CuAsN2(110) (I-42d), thickness t = 6.4 Å
functional: PBE
remark: doubtful: it includes the strain energy of another functional's geometry
surface formation energy: 0.6 J/m^2

ordered GaP0.5Sb0.5(100) (Pmn2_1), thickness t = 4.1 Å
functional: SevenNet-l3i5 (machine-learned potential)
surface formation energy: 0.4 J/m^2

Hf3ZrN4 (Pm-3m)
functional: r2SCAN
ρ: 12.19 g/cm³
average nearest-neighbor distance: 2.265 Å
a-axis lattice constant: 4.530 Å
mean separation ⟨d⟩ between zirconium and its 6 closest neighbors: 2.265 Å
mean separation ⟨d⟩ between hafnium and its 6 closest neighbors: 2.265 Å

PdPtCl4 (Pc)
functional: MACE-MPA-0+D3(BJ) (machine-learned potential)
volume: 23 A^3/atom

ordered LiCl0.6Br0.4(11-20) (R-3m), thickness t = 5.4 Å
functional: HSE06
calculated minimum direct band gap: 5.390 eV

Hf2TiMoSi8 (P2)
functional: PBE
formation enthalpy: -0.5 eV/atom

V6SiAs (Pm-3), Al atom occupying an As lattice site, 1/4 substitution
functional: r2SCAN
remark: doubtful
N(E) within ~0.4 eV of EF: 0.962 states/eV per atom

BiSb3Se4Te2 (Pm)
functional: PET-OMAD-S+D3(BJ) (machine-learned potential)
volume: 27 A^3/atom

anti-ThCr2Si2-type Ce2BiO2(101) (I4/mmm), thickness t = 7.7 Å
functional: PBE
N(E) within ~0.2 eV of EF: 2.073 states/eV per atom
spin polarization ratio near the Fermi energy: 91.06 %
largest atomic spin magnetic moment: 0.661 Bohr magnetons

AgAl (P-6m2)
functional: LDA
N(E) within ~0.4 eV of EF: 0.245 states/eV per atom

cubic spinel CoV2O4, neutral O vacancy, 28-atom cell, μi = μi(pure element)
functional: PBEsol
remark: doubtful
energy of formation: 4.6 eV

chalcopyrite silver gallium sulfide(110) (I-42d), thickness t = 8.0 Å
functional: PBE+D3(BJ)
electron affinity: 4.0 eV